First-principles data

Calculations on HgMg₂ZnSeTe₃ in Amm2 with DSH yield a calculated bandgap of 1.67 eV.